DFT results

When TcCl4 (space group Pbca) is calculated with r2SCAN+rVV10, the shear elastic modulus is 11.0 GPa, the E is 26.8 GPa, the Poisson ratio is 0.22, the D<sub>calc</sub> is 3.28 g/cm3, the hydrostatic bulk modulus is 15.2 GPa and the universal anisotropy index (5G_V/G<sub>R</sub> + K<sub>V</sub>/K<sub>R</sub> − 6) is 0.93. As measured, it has a density of 3.3 g/cm³.
When CoK<sub>5</sub>PoO<sub>2</sub> (space group P4/mmm) is calculated with r2SCAN+rVV10, the valence-band hole effective mass within the ab plane is 16 m_0.